DFT results

Ti3MnSr4O12 (Im-3m)
functional: r²SCAN+U
shear modulus: 124 GPa
Young's modulus: 306 GPa